Ba2RhGa7 (space group P-4m2) / r²SCAN / interband imaginary permittivity ε″ at 3 eV: 13 / interband imaginary permittivity ε″ at 5 eV: 7.0
Sc3NS2 (space group P-3m1) / r²SCAN / interband imaginary permittivity ε″ at 0.5 eV: 60 / interband imaginary permittivity ε″ at 0.75 eV: 28 / interband imaginary permittivity ε″ at 1 eV: 8.4 / interband imaginary permittivity ε″ at 1.25 eV: 4.0 / interband imaginary permittivity ε″ at 1.5 eV: 2.4 / interband imaginary permittivity ε″ at 2 eV: 1.8
La2IrAg (space group Pnma) / r²SCAN / interband imaginary permittivity ε″ at 3 eV: 13 / interband imaginary permittivity ε″ at 5 eV: 7.6
BaNb3S6 (space group P63/mcm) / r²SCAN / interband imaginary permittivity ε″ at 3 eV: 8.0 / interband imaginary permittivity ε″ at 5 eV: 11
TaW3 (space group Immm) / r²SCAN / interband imaginary permittivity ε″ at 0.5 eV: 42 / interband imaginary permittivity ε″ at 0.75 eV: 33 / interband imaginary permittivity ε″ at 1 eV: 33 / interband imaginary permittivity ε″ at 1.25 eV: 33 / interband imaginary permittivity ε″ at 1.5 eV: 30 / interband imaginary permittivity ε″ at 2 eV: 23
Nb3Ru4Cu (space group I4/mmm) / r²SCAN / interband imaginary permittivity ε″ at 3 eV: 35 / interband imaginary permittivity ε″ at 5 eV: 14
Zn5Ga2 (space group I4/mmm) / r²SCAN / interband imaginary permittivity ε″ at 3 eV: 8.3 / interband imaginary permittivity ε″ at 5 eV: 1.3
Mn2WSi (space group Fm-3m) / r²SCAN / interband imaginary permittivity ε″ at 0.5 eV: 1.0 / interband imaginary permittivity ε″ at 0.75 eV: 2.2 / interband imaginary permittivity ε″ at 1 eV: 2.1 / interband imaginary permittivity ε″ at 1.25 eV: 2.9 / interband imaginary permittivity ε″ at 1.5 eV: 13 / interband imaginary permittivity ε″ at 2 eV: 37
YScNb2Ge2 (space group P4mm) / r²SCAN / interband imaginary permittivity ε″ at 3 eV: 18 / interband imaginary permittivity ε″ at 5 eV: 8.0
La2HfPd9 (space group P4/mmm) / r²SCAN / interband imaginary permittivity ε″ at 0.5 eV: 18 / interband imaginary permittivity ε″ at 0.75 eV: 9.1 / interband imaginary permittivity ε″ at 1 eV: 4.2 / interband imaginary permittivity ε″ at 1.25 eV: 3.2 / interband imaginary permittivity ε″ at 1.5 eV: 3.4 / interband imaginary permittivity ε″ at 2 eV: 26
Tc2P3 (space group C2/m) / r²SCAN / interband imaginary permittivity ε″ at 3 eV: 15 / interband imaginary permittivity ε″ at 5 eV: 19
Nb2RuTe4 (space group C2/m) / r²SCAN / interband imaginary permittivity ε″ at 3 eV: 14 / interband imaginary permittivity ε″ at 5 eV: 11
Hf3Zr3NiSn2 (space group P-62m) / r²SCAN / interband imaginary permittivity ε″ at 3 eV: 12 / interband imaginary permittivity ε″ at 5 eV: 9.6
Y4MgRuCu2 (space group R-3m) / r²SCAN / interband imaginary permittivity ε″ at 0.5 eV: 62 / interband imaginary permittivity ε″ at 0.75 eV: 42 / interband imaginary permittivity ε″ at 1 eV: 21 / interband imaginary permittivity ε″ at 1.25 eV: 13 / interband imaginary permittivity ε″ at 1.5 eV: 13 / interband imaginary permittivity ε″ at 2 eV: 15
ordered LaIn2.5Ga0.5 (space group Amm2) / r²SCAN / interband imaginary permittivity ε″ at 0.5 eV: 49 / interband imaginary permittivity ε″ at 0.75 eV: 46 / interband imaginary permittivity ε″ at 1 eV: 57 / interband imaginary permittivity ε″ at 1.25 eV: 53 / interband imaginary permittivity ε″ at 1.5 eV: 47 / interband imaginary permittivity ε″ at 2 eV: 24
LaY3Al8 (space group R3m) / r²SCAN / interband imaginary permittivity ε″ at 0.5 eV: 47 / interband imaginary permittivity ε″ at 0.75 eV: 41 / interband imaginary permittivity ε″ at 1 eV: 37 / interband imaginary permittivity ε″ at 1.25 eV: 33 / interband imaginary permittivity ε″ at 1.5 eV: 33 / interband imaginary permittivity ε″ at 2 eV: 31
Mg2InGa9 (space group P4/mmm) / r²SCAN / interband imaginary permittivity ε″ at 3 eV: 5.9 / interband imaginary permittivity ε″ at 5 eV: 1.5
Ca2YZn4Si4 (space group Immm) / r²SCAN / interband imaginary permittivity ε″ at 0.5 eV: 22 / interband imaginary permittivity ε″ at 0.75 eV: 14 / interband imaginary permittivity ε″ at 1 eV: 13 / interband imaginary permittivity ε″ at 1.25 eV: 13 / interband imaginary permittivity ε″ at 1.5 eV: 15 / interband imaginary permittivity ε″ at 2 eV: 15
TaV4B6 (space group Cmmm) / r²SCAN / interband imaginary permittivity ε″ at 3 eV: 17 / interband imaginary permittivity ε″ at 5 eV: 11
ScZn2Al (space group Amm2) / r²SCAN / interband imaginary permittivity ε″ at 0.5 eV: 56 / interband imaginary permittivity ε″ at 0.75 eV: 49 / interband imaginary permittivity ε″ at 1 eV: 43 / interband imaginary permittivity ε″ at 1.25 eV: 31 / interband imaginary permittivity ε″ at 1.5 eV: 29 / interband imaginary permittivity ε″ at 2 eV: 19
BiPtTeO6 (space group P-31c) / r²SCAN / interband imaginary permittivity ε″ at 3 eV: 5.7 / interband imaginary permittivity ε″ at 5 eV: 5.4
Ca3Ag2Ge4 (space group C2/m) / r²SCAN / interband imaginary permittivity ε″ at 0.5 eV: 35 / interband imaginary permittivity ε″ at 0.75 eV: 19 / interband imaginary permittivity ε″ at 1 eV: 17 / interband imaginary permittivity ε″ at 1.25 eV: 15 / interband imaginary permittivity ε″ at 1.5 eV: 17 / interband imaginary permittivity ε″ at 2 eV: 13
MgRh2CuB (space group P4/mmm) / r²SCAN / interband imaginary permittivity ε″ at 0.5 eV: 49 / interband imaginary permittivity ε″ at 0.75 eV: 55 / interband imaginary permittivity ε″ at 1 eV: 45 / interband imaginary permittivity ε″ at 1.25 eV: 35 / interband imaginary permittivity ε″ at 1.5 eV: 26 / interband imaginary permittivity ε″ at 2 eV: 16
Sc3Ga (space group Immm) / r²SCAN / interband imaginary permittivity ε″ at 3 eV: 12 / interband imaginary permittivity ε″ at 5 eV: 6.3
Bi3TeS2 (space group P-3m1) / r2SCAN+rVV10 / interband imaginary permittivity ε″ at 0.5 eV: 11 / interband imaginary permittivity ε″ at 0.75 eV: 6.9 / interband imaginary permittivity ε″ at 1 eV: 6.7 / interband imaginary permittivity ε″ at 1.25 eV: 7.5 / interband imaginary permittivity ε″ at 1.5 eV: 8.5 / interband imaginary permittivity ε″ at 2 eV: 16
VMoCoPt (space group Pmmm) / r²SCAN / interband imaginary permittivity ε″ at 0.5 eV: 64 / interband imaginary permittivity ε″ at 0.75 eV: 64 / interband imaginary permittivity ε″ at 1 eV: 62 / interband imaginary permittivity ε″ at 1.25 eV: 49 / interband imaginary permittivity ε″ at 1.5 eV: 42 / interband imaginary permittivity ε″ at 2 eV: 33
ThCd2 (space group P6/mmm) / r²SCAN / interband imaginary permittivity ε″ at 0.5 eV: 49 / interband imaginary permittivity ε″ at 0.75 eV: 45 / interband imaginary permittivity ε″ at 1 eV: 27 / interband imaginary permittivity ε″ at 1.25 eV: 32 / interband imaginary permittivity ε″ at 1.5 eV: 37 / interband imaginary permittivity ε″ at 2 eV: 30
Sr3Pt2Sb3 (space group Cmcm) / r2SCAN+rVV10 / interband imaginary permittivity ε″ at 3 eV: 12 / interband imaginary permittivity ε″ at 5 eV: 7.4
La4MgZn2 (space group R-3m) / r²SCAN / interband imaginary permittivity ε″ at 3 eV: 8.5 / interband imaginary permittivity ε″ at 5 eV: 4.5
La3Zn4Ge4 (space group Immm) / r²SCAN / interband imaginary permittivity ε″ at 0.5 eV: 24 / interband imaginary permittivity ε″ at 0.75 eV: 23 / interband imaginary permittivity ε″ at 1 eV: 27 / interband imaginary permittivity ε″ at 1.25 eV: 25 / interband imaginary permittivity ε″ at 1.5 eV: 21 / interband imaginary permittivity ε″ at 2 eV: 20
Mg12InGa6 (space group R-3) / r²SCAN / interband imaginary permittivity ε″ at 3 eV: 6.6 / interband imaginary permittivity ε″ at 5 eV: 1.4
CoRuZnSn (space group F-43m) / r²SCAN / interband imaginary permittivity ε″ at 3 eV: 7.9 / interband imaginary permittivity ε″ at 5 eV: 7.0